| formula | space group | case | functional | remark | result | observed |
|---|---|---|---|---|---|---|
| monoclinic La2PdIn2 | C2/m | (001) surface, 11.3 Å thick | r2SCAN+SOC | - | computed energy band gap 0.0 eV | - |
| monoclinic TaNb4Fe | C2/m | - | DFT-HSE06 | - | density of states within about 0.4 eV of the Fermi energy 0.808 states/eV per atom; spin polarization near the Fermi level -5.61 %; largest local magnetic moment (spin contribution) 2.963 μB; ΔH_mix relative to Ta5Fe (C2/m) and Nb5Fe (C2/m) 12.46 meV atom⁻¹ | - |
| PtNb2Se6 | C2/m | neutral O interstitial, 27-atom cell | rVV10 | - | density of states within about 0.4 eV of the Fermi energy 0.252 states/eV per atom | - |
| orthorhombic Ba2PtSi | Amm2 | cesium at the barium position (next to 6 Ba, 3 Pt and 4 Si), 1/16 substitution | DFT (LDA) | - | density of states within about 0.4 eV of the Fermi energy 0.596 states/eV per atom | - |
| triclinic H6CdI2C2N2O2 | P-1 | neutral iodine vacancy defect, 30 atoms per supercell, pure elements as reference | r2SCAN+D3(BJ) | doubtful: the cell isn't fully relaxed | formation enthalpy 3.1 eV | - |
| Pt2Se3Te | Pm | sheet, 1 layer | HSE12s | - | computed smallest direct gap 1.521 eV | - |
| orthorhombic Ca2Ni2GaC | Immm | - | r2SCAN+rVV10 | - | ΔH_f -0.4 eV/atom | - |
| tetragonal TaP | I41md | manganese at the tantalum position, x_Mn = 25% | mBEEF | doubtful: the moment doesn't fit the electron count, so bands are partly filled on this k-mesh | net μ_spin per cell 2.332 μB; largest local magnetic moment (spin contribution) 3.367 μB | - |
| Ag2Al | C2/m | (100) surface, 14.8 Å film | DFT-r2SCAN | - | average nearest-neighbour interatomic distance 2.727 Å; height difference between the highest and lowest nuclei in the film 13.79 Å; shortest interatomic distance 2.647 Å | - |
| rhombohedral YPt2Pd3 | R-3m | (0001) surface, 21.1 Å thick | DFT-r2SCAN | - | surface energy per unit area 1.5 J/m^2 | - |
| trigonal PtCu2 | P-3m1 | (10-10) surface, 9.2 Å thick | HSE12s | - | WF 4.8 eV | - |
| cubic Ti3Sn | Pm-3m | lead at the tin position, 1/8 substitution | SevenNet-0 (machine-learned potential) | - | energy of substitution 0.9 eV | - |
| orthorhombic HfTa5Mo6 | Immm | (001) surface, 6.8 Å thick | DFT-PBEsol | - | density of states within about 0.2 eV of the Fermi energy 1.065 states/eV per atom | - |
| rhombohedral ordered Al0.5Ga0.5 | R-3m | -1.5% biaxial strain in the (0001) plane ({111} of the parent cubic lattice) | HISS | doubtful | density of states within about 0.4 eV of the Fermi energy 0.318 states/eV per atom | - |
| monoclinic Sn5PbO8 | P2/m | - | SevenNet-0 (machine-learned potential) | doubtful: it relaxed to a cell whose proportions differ from the given one's by over 8% | bulk modulus B_0 49 GPa | - |
| monoclinic ordered PdTeSe0.5S0.5 | P21 | neutral palladium vacancy defect (site 1 of 2), supercell of 24 atoms | DFT-HSE06 | - | computed energy separation between the highest filled and lowest empty states 0.037 eV | - |
| orthorhombic SrSnO3 | Pnma | - | r2SCAN+rVV10 | - | computed widest band gap in the vicinity of the Fermi level 2.610 eV; computed energy separation between the highest filled and lowest empty states 2.610 eV | band gap = 3.93 eV |
| tetragonal SrPdAl3 | I4mm | - | r2SCAN+rVV10 | - | V/N 21 A^3/atom | - |
| RbIrTe2 | R-3m | - | DFT-HSE06 | - | computed widest band gap in the vicinity of the Fermi level 1.569 eV; computed energy separation between the highest filled and lowest empty states 1.569 eV | - |
| tetragonal Pd4Si | P4/nbm | (100) surface, 11.0 Å thick | optB86b-vdW | doubtful: it includes the strain energy of another functional's geometry | surface energy per unit area 2.0 J/m^2 | - |
| B3 ZnO | - | palladium at the zinc position, 1/16 substitution | r2SCAN+rVV10 | - | energy of substitution 4.6 eV | - |
| Au3Zn | P-6m2 | - | DFT-HSE06 | - | computed energy band gap 0.0 eV | - |
| tetragonal SrYGa4 | I-4m2 | - | r2SCAN+SOC | - | density of states within about 0.4 eV of the Fermi energy 0.512 states/eV per atom | - |
| PdAu4Ag4 | I4/mmm | - | DFT-PBEsol | - | elastic stiffness constant C33 185.7 GPa; elastic stiffness constant C44 63.55 GPa; Hill-averaged Poisson ratio 0.372; polycrystalline longitudinal sound velocity 3.748 km/s; shear sound speed (polycrystalline) 1.689 km/s; θ_D^el 222.8 K | - |
| monoclinic ordered RuGe0.5Si0.5 | P21 | (001) surface, 4.8 Å thick | PET-MAD-S 1.6 (machine-learned potential) | - | surface energy per unit area 2.3 J/m^2 | - |
| rhombohedral SrMnF6 | R-3m | sulfur at the fluorine position, 1/24 substitution | DFT-r2SCAN | doubtful: the run may have ended in a false, metastable or unconverged electronic or spin state | net μ_spin per cell 13 μB | - |
| orthorhombic LaRh2Zn5 | Immm | (010) surface, 11.2 Å thick | DFT-r2SCAN | - | average nearest-neighbour interatomic distance 2.559 Å; height difference between the highest and lowest nuclei in the film 9.979 Å; shortest interatomic distance 2.455 Å | - |
| rock-salt AlN | - | manganese at the aluminum position, 1/16 substitution | DFT-r2SCAN | - | net μ_spin per cell 4 μB; largest local magnetic moment (spin contribution) 3.518 μB | - |
| SnAu2InBi | P3m1 | - | DFT-PBEsol | - | ΔH_f 0.0 eV/atom | - |
| Ca2HfO4 | Pbam | - | DD-PBE0 | - | computed widest band gap in the vicinity of the Fermi level 6.386 eV; computed energy separation between the highest filled and lowest empty states 6.386 eV | - |
| hexagonal ordered Sn0.5Ge0.5 | P63/mmc | (0001) surface, 14.1-Å-thick slab passivated with hydrogen | r2SCAN+D3(BJ) | - | EA 4.3 eV | - |
| triclinic Zr4N3 | P-1 | oxygen at the nitrogen position (site 1 of 2), 1/12 substitution | DFT-HSE06 | - | density of states within about 0.4 eV of the Fermi energy 0.318 states/eV per atom | - |